r²SCAN+rVV10 run on Cs2Pb2O3 in I213 finished: pressure derivative of the average refractive index (dn/dP) = 32.75 10⁻³ per GPa, stress-optical constant C_max = 59.5 per TPa, maximum acousto-optical figure of merit n⁶p²/(ρv³) for longitudinal sound waves = 71.02 10⁻¹⁵ s³/kg, highest value of the Brillouin figure n⁷p²/(ρv) = 453.8 10⁻⁹ m² s/kg
r²SCAN+rVV10 run on NbN in Fm-3m finished: enthalpy of formation = -1.19 eV atom⁻¹; vs observed: NbN (phase not stated): formation enthalpy = -59 kcal/mol (298 K)
DFT (r2SCAN) run on CaPdCd in Pnma finished: net magnetic moment μ = 0.00 μB/atom
DFT (r2SCAN) run on fluorite-type titanium dihydride (remark: the magnetic order is undecided) finished: net magnetic moment μ = 0.08 μB/atom
DFT (PBEsol) run on InHg2LiTe4 in I-42m, #121 finished: volumetric mass density = 6.43 g/cm^3
Boltzmann equation in PET-OMat, on a structure that the potential relaxed and DFT didn't run on NiHfGe in F-43m, #216, temperature: 300 finished: MLIP-BTE ⟨κ_lat⟩ at 300 K = 17.15 W m⁻¹ K⁻¹, κph at 300 K along the most thermally conductive direction, from the BTE using a machine learning potential (MLP) = 17.15 W m⁻¹ K⁻¹, LTC in the most thermally resistive direction at 300 K from the phonon Boltzmann equation with MLIP force constants = 17.15 W m⁻¹ K⁻¹, ratio of maximum to minimum directional lattice thermal conductivity at 300 K from the Boltzmann transport equation with a machine learning interatomic potential = 1.00, isotopically pure mean κL at 300 K (MLIP, BTE) = 17.89 W m⁻¹ K⁻¹, phonon ⟨Γ/ω⟩ at 300 K (MLIP, BTE) = 0.6 %
DFT (r2SCAN) run on zinc titanium nitride in Pmc2_1, #26 finished: electron DOS mass = 3.18 mₑ, m*e along the lightest axis = 0.80 mₑ, largest principal value of the conduction-band effective mass tensor = 2.46 mₑ, CB to CB+1 separation ΔE at the CBM k-point = 0.07 eV, hole density-of-states effective mass = 3.97 mₑ, hole effective mass in the lightest direction = 0.81 mₑ
the Bethe-Salpeter equation (on r²SCAN's bands, from G0W0's gap) run on hydrated lime in P-3m1, #164 finished: computed first bright exciton energy (based on the G0W0 gap) = 6.73 eV